First-principles data

Ni2Si (Pnma), randomly placed Si vacancies, 12.0 per 100 lattice sites, i.e. 36% of the Si sublattice, ferromagnetic initialization by DFT (PBEsol) (remark: the lattice partly rebuilt itself on relaxing; not fully relaxed) => root-mean-square displacement of the atoms from their lattice sites 0.38 Å, largest principal strain against the perfect crystal at equal volume (in any cell, uncertain by up to 2 points) 2.9 %
Ta (Im-3m), randomly placed Cu atoms on Ta sites, defect-to-lattice-site ratio 3.0:100 by DFT (PBEsol) => root-mean-square displacement of the atoms from their lattice sites 0.02 Å, largest principal strain against the perfect crystal at equal volume (in any cell, uncertain by up to 2 points) 0.2 %
Ru (P63/mmc), randomly placed Mo atoms on Ru sites, defect-to-lattice-site ratio 3.1:100 by DFT (PBEsol) => root-mean-square displacement of the atoms from their lattice sites 0.01 Å, largest principal strain against the perfect crystal at equal volume (in any cell, uncertain by up to 2 points) 0.1 %
W (Im-3m), randomly placed Rh atoms on W sites, defect-to-lattice-site ratio 3.0:100 by DFT (PBEsol) => root-mean-square displacement of the atoms from their lattice sites 0.02 Å, largest principal strain against the perfect crystal at equal volume (in any cell, uncertain by up to 2 points) 0.1 %